Computed values

Q: What does r²SCAN give for a substitutional Hg impurity at the Si site (Hg_{Si}) in alpha-quartz SiO2 [P3_221, #154] (charge -2, atom: O with 1 Si at 1.57 Å and 1 Hg at 2.13 Å, 2.1 Å from the defect)?
A: The O Bader charge q (ground state) is -1.40 e and the change in O Bader charge relative to the perfect crystal is 0.22 e.

Q: What does r2SCAN on r2SCAN+rVV10 geometries give for an O atom (in C6H15O3Si; bonded to C and Si, and to Hf of the surface; one of 2 alike) of the adsorbed product of the step O-H* + Si(OEt)4 → O-Si(OEt)3* + EtOH on OH-terminated m-HfO2(-111) (terminal OH: 2.3 nm⁻², bridging OH: 2.3 nm⁻²) (coverage 0.76 per nm²) (remark: the product may have lower forms)?
A: The ground-state q_Bader(O) is -1.38 e, the Bader charge of O with the core hole (hole charge included) is -0.81 e, the ΔN_Bader of the adsorbate (core-hole state minus ground state, overestimates charge transfer) is 0.19 and the full span of initial-state O 1s XPS shifts within the set of like atoms (highest − lowest) is 0.25 eV.

Q: What does r²SCAN give for a substitutional N impurity at the O site adjacent to a substitutional Si impurity at the Ga site (N_{O}–Si_{Ga}) in ZnGaInO4 [P2/m, #10] (Ga and Zn ordered in rows, charge +2, on the O site with 2 Ga at 1.90 Å and 2 Zn at 1.99 to 2.34 Å)?
A: The Bader charge of one O atom 1.5 Å from the defect center is -1.00 e, the Bader charge of one O atom 2.1 Å from the defect center is -1.44 e, the mean Bader charge per atom for 2 O atoms lying 2.2 Å from the defect center is -1.50 e, the Bader charge of one Ga atom 2.6 Å from the defect center is 1.89 e, the Bader charge of one Zn atom 2.7 Å from the defect center is 1.31 e and the Bader charge of one Zn atom 2.8 Å from the defect center is 1.31 e.

Q: What does r2SCAN on r2SCAN+rVV10 geometries give for a surface O atom (bonded to 3 Al, and to Zr of the adsorbate; 0.1 Å below the adsorbate-free surface's top heavy atom; one of 3 alike) beside reacted ZrCp(NMe2)3 (split into C6H18N3Zr (on Al and O) and C5H5 (on Al)) on clean (0001)-oriented α-Al2O3 surface (coverage 0.73 per nm²) (remark: other products may be lower)?
A: The ground-state q_Bader(O) is -1.60 e, the Bader charge of O with the core hole (hole charge included) is -0.94 e and the full span of initial-state O 1s XPS shifts within the set of like atoms (highest − lowest) is 0.18 eV.